Computed values

rhodium indium phosphide Rh₂InP [Pmmn], (100) slab, slab thickness = 3.5 Å / PBEsol+DMFT / theoretical VBM–CBM gap 0.00 eV